A Zn atom (bonded to 5 O; 2.77 Å from the defect) at interstitial H (charge +1; as a hydroxyl; nearest metals Zn at 2.3 Å, Zn at 2.5 Å, Ga at 2.6 Å, Zn at 2.8 Å and Zn at 2.9 Å) in amorphous gallium-zinc oxide (1:2 Ga:Zn) was studied in r2SCAN (remark: not checked against measurements; a learned potential made the glass; without the cell's charged background, about 0.2 eV higher per unit of positive charge; with the core hole its sign may differ), where its initial-state Zn 1s binding-energy shift (relative to its element's mean in the defect-free film) equals -0.23 eV and its initial-state Zn 1s binding-energy shift (relative to the same atom without the defect) equals 0.29 eV.
Within r2SCAN, a Zn atom (bonded to 3 O and 1 H; to 4 O without the defect; 1.76 Å from the defect) at an O vacancy holding one H (charge +1; as H on metal; the missing O was bonded to 1 Ga and 3 Zn; nearest metals Ga at 1.8 Å, Zn at 2.1 Å, Zn at 2.6 Å, Zn at 2.8 Å and Ga at 3.2 Å) in amorphous gallium-zinc oxide (1:5 Ga:Zn) (remark: not checked against measurements; a learned potential made the glass; without the cell's charged background, about 0.2 eV higher per unit of positive charge; with the core hole its sign may differ) is found to have an initial-state Zn 1s binding-energy shift (relative to its element's mean in the defect-free film) of 0.76 eV and an initial-state Zn 1s binding-energy shift (relative to the same atom without the defect) of 0.93 eV.
A Zn atom (bonded to 4 O; 2.57 Å from the defect) at an O vacancy (charge +2; the missing O was bonded to 2 In and 2 Zn; nearest metals In at 2.0 Å, In at 2.2 Å, Zn at 2.6 Å, Zn at 2.9 Å and Zn at 3.1 Å) in amorphous In-Ga-Zn-O (In:Ga:Zn = 3:1:1) was studied in r2SCAN (remark: not checked against measurements; a learned potential made the glass; includes a lasting rearrangement of the glass; without the cell's charged background, about 0.2 eV higher per unit of positive charge; with the core hole its sign may differ), where its initial-state Zn 1s binding-energy shift (relative to its element's mean in the defect-free film) equals 0.39 eV and its initial-state Zn 1s binding-energy shift (relative to the same atom without the defect) equals 0.61 eV.
A Zn atom (bonded to 4 O; 3.91 Å from the defect) at interstitial H (charge -1; as a hydroxyl; nearest metals In at 2.5 Å, Zn at 2.5 Å, Zn at 2.6 Å, Zn at 2.6 Å and Zn at 2.7 Å) in amorphous indium-zinc oxide (1:3 In:Zn) was studied in r2SCAN (remark: not checked against measurements; a learned potential made the glass; it may ionize in a larger cell; metals trap two of the electrons, and in HSE06 such forms are almost never as stable as charge +1; includes a lasting rearrangement of the glass; without the cell's charged background, about 0.2 eV higher per unit of positive charge; with the core hole its sign may differ), where its initial-state Zn 1s binding-energy shift (relative to its element's mean in the defect-free film) equals -0.24 eV and its initial-state Zn 1s binding-energy shift (relative to the same atom without the defect) equals -0.28 eV.